DFT results

With r²SCAN, we obtain for ZnInON (Pca2_1) (remark: signs depend on the cell's orientation) a piezoelectric stress coefficient (e15) of 0.40 C/m², a piezoelectric stress coefficient (e24) of 0.40 C/m², a piezoelectric stress coefficient (e31) of 0.65 C/m², a piezoelectric stress coefficient (e32) of 0.69 C/m² and a piezoelectric stress coefficient (e33) of -1.37 C/m².